First-principles data

formula  symmetry  system  theory  remark  result
rhombohedral Mg2Zn3Se3Te2  R3m  under 1 GPa pressure  PBEsol  -  hole eff. mass (directional harmonic avg.) 0.306 m₀
monoclinic Sn3SiS4Se4  P2/m  -  mBJ  -  hole eff. mass (directional harmonic avg.) 0.554 m₀
Ba4SbAsBr2  I-4m2  -  r2SCAN  -  hole eff. mass (directional harmonic avg.) 0.484 m₀; G_VRH 15.66 GPa; modulus of elasticity (Hill average) 39.10 GPa; elastic constant C11 70.91 GPa; elastic constant C12 9.85 GPa
tetragonal Tl2InBr4Cl  I4mm  -  MVS  doubtful  hole eff. mass (directional harmonic avg.) 1.168 m₀
rhombohedral NaAl2TaO6  R-3  -  r2SCAN  -  hole eff. mass (directional harmonic avg.) 2.396 m₀
triclinic C13H12Cl2N2OZn  P-1  -  r2SCAN+rVV10  doubtful  hole eff. mass (directional harmonic avg.) 7.241 m₀
Ba3ZrTi2O9  Amm2  at 6 GPa  r2SCAN  doubtful  hole eff. mass (directional harmonic avg.) 1.388 m₀
monoclinic In4S2Se3Te  Pm  -  r2SCAN+rVV10  doubtful: the gap is so narrow that the bands may be inverted  hole eff. mass (directional harmonic avg.) 0.467 m₀
orthorhombic C8H4Cr2Te8P2  Cmce  -  r2SCAN+rVV10  doubtful  hole eff. mass (directional harmonic avg.) 2.316 m₀
SrZrO3  Cmcm  +1.8% shear strain between [100] and [001]  PBEsol  doubtful  hole eff. mass (directional harmonic avg.) 1.817 m₀
monoclinic WMoSSe3  P21/m  -  rev-vdW-DF2  -  hole eff. mass (directional harmonic avg.) 0.941 m₀
orthorhombic ZnPb3O4  Amm2  -  LDA  -  hole eff. mass (directional harmonic avg.) 1.774 m₀
CdTiO3  I4/mcm  -  vdW-DF-C09  -  hole eff. mass (directional harmonic avg.) 1.702 m₀
tetragonal Sr4MgO5  I4/m  -  MVS  -  hole eff. mass (directional harmonic avg.) 0.991 m₀
tetragonal SrCu2O2  I41/amd  +0.75% strain applied along the [110] axis  r2SCAN  -  hole eff. mass (directional harmonic avg.) 0.787 m₀; total energy per atom referenced to zero strain 0.103 meV per atom; uniaxial normal stress (compression negative) 0.421 GPa
tetragonal cadmium metaborate  I4/m  -1.2% strain applied along the [001] axis  LDA  -  hole eff. mass (directional harmonic avg.) 1.391 m₀; total energy per atom referenced to zero strain 1.856 meV per atom; uniaxial normal stress (compression negative) -5.274 GPa
Pb2Hf2ZrO8  C2/m  at 10 GPa  WC  -  hole eff. mass (directional harmonic avg.) 0.732 m₀
CsBrCl2  P63/mmc  +3% biaxial strain in the (0001) plane  GLLB-SC  doubtful  hole eff. mass (directional harmonic avg.) 2.859 m₀
AlGa3S4Cl4  Cm  -  HSE06+D3  doubtful  hole eff. mass (directional harmonic avg.) 1.076 m₀
C6H14N8NiO2  P21/c  at 8 GPa  r2SCAN+rVV10  doubtful  hole eff. mass (directional harmonic avg.) 3.607 m₀
rhombohedral AuAlSe2  R-3m  -  r2SCAN  -  hole eff. mass (directional harmonic avg.) 0.507 m₀; G_VRH 22.78 GPa; modulus of elasticity (Hill average) 61.59 GPa; elastic constant C11 94.93 GPa; elastic constant C12 30.89 GPa
orthorhombic AgCNTe  Pnnm  -  LDA  -  hole eff. mass (directional harmonic avg.) 0.449 m₀
PbMgLa2O5  Immm  -  TASK  -  hole eff. mass (directional harmonic avg.) 0.996 m₀
Y3GaO6  Cmc21  at 10 GPa  LDA  doubtful  hole eff. mass (directional harmonic avg.) 1.799 m₀
monoclinic Al3Ga2P2As3  Cm  -  r2SCAN  -  hole eff. mass (directional harmonic avg.) 0.281 m₀
rhombohedral ordered Sr0.5Ca0.5O  R-3m  ε_biax = +2% in the (0001) plane  TASK  -  hole eff. mass (directional harmonic avg.) 0.953 m₀
tetragonal K2NaLaF6  I4/m  (001) biaxial strain, ε∥ = +1.5%, ε⊥ = 0  r2SCAN  doubtful  hole eff. mass (directional harmonic avg.) 4.330 m₀
monoclinic C8H10P2  P21/c  under 2 GPa pressure  rVV10  doubtful  hole eff. mass (directional harmonic avg.) 2.627 m₀
monoclinic C2H6O6  P21/c  -  MS1  doubtful  hole eff. mass (directional harmonic avg.) 1.751 m₀
monoclinic BaSr2Ca3O6  C2  -  PBEsol  -  hole eff. mass (directional harmonic avg.) 2.218 m₀
monoclinic Ga4Al2AsSb5  C2  -  r2SCAN  -  hole eff. mass (directional harmonic avg.) 0.125 m₀
orthorhombic TlNaBi2Ti4O12  Amm2  -  PBEsol  doubtful  hole eff. mass (directional harmonic avg.) 1.126 m₀